Computed values

| Formula | Space group | Case | Functional | Remark | Result |
|---|---|---|---|---|---|
| CaNa4CS | P-6m2 | neutral missing Ca atom (V_Ca), 28-atom simulation cell | DFT (LDA) | doubtful | electronic density of states near the Fermi level (within about 0.4 eV) 0.313 states/eV per atom |
| WC-type molybdenum monophosphide | - | Se at the P position (Se_P), -0.8% equibiaxial strain parallel to (0001), Se doping level 12.5% | DFT-PBEsol | - | electronic density of states near the Fermi level (within about 0.4 eV) 0.385 states/eV per atom |
| ZnAgPt2 | P4/mmm | Al at the Ag position (Al_Ag), 1/8 substitution | DFT-PBE | - | electronic density of states near the Fermi level (within about 0.4 eV) 0.330 states/eV per atom |
| NaCl-type indium(III) phosphide | - | - | PBE+D3(BJ) | doubtful | electronic density of states near the Fermi level (within about 0.4 eV) 0.481 states/eV per atom |
| RuMo | Pm-3m | - | DFT-r2SCAN | - | electronic density of states near the Fermi level (within about 0.4 eV) 1.251 states/eV per atom; spin polarization around the Fermi energy 33.67 %; maximum site-projected spin moment 0.673 μ_B |
| NbZrCN | P4/mmm | P at the C position (P_C), at a (001) biaxial strain of +3.6% (ordered structure's axes), site fraction 1/8 | WC | - | electronic density of states near the Fermi level (within about 0.4 eV) 0.371 states/eV per atom |
| B19′ TiNi | - | neutral missing Ti atom (V_Ti), (010)-oriented, in-plane biaxial strain of -1.5%, supercell size 24 atoms | DFT-PBE | - | electronic density of states near the Fermi level (within about 0.4 eV) 0.990 states/eV per atom |
| IrTiO4 | Cmmm | neutral Ti antisite on the Ir site (Ti_Ir), 24-atom simulation cell | DFT-PBE | - | electronic density of states near the Fermi level (within about 0.4 eV) 0.335 states/eV per atom |
| ordered PtSi0.75Ge0.25 | Pm | Bi at the Si position (Bi_Si) (site 3 of 3), -3% biaxial strain in the (001) plane (indexed on the ordered cell), 16.7% Bi doping | DFT (LDA) | - | electronic density of states near the Fermi level (within about 0.4 eV) 0.379 states/eV per atom |
| TiGeSb | P4/nmm | neutral interstitial Ge (Ge_i), 24-atom simulation cell | DFT-PBEsol | - | electronic density of states near the Fermi level (within about 0.4 eV) 0.375 states/eV per atom |
| AlGaNAs | P3m1 | -1% biaxial strain in the (0001) plane, indexed on the ordered cell | DFT-PBE | - | electronic density of states near the Fermi level (within about 0.4 eV) 0.147 states/eV per atom |
| delta′-Ti2N | I41/amd | - | DFT-r2SCAN | - | electronic density of states near the Fermi level (within about 0.4 eV) 0.446 states/eV per atom |